Calculated properties

formula, space group, functional, mean Ge on-site force constant [N/m], mean Sb on-site force constant [N/m], mean O on-site force constant [N/m]
Ge3Sb4O12, I-43d, r2SCAN, 563, 288, 239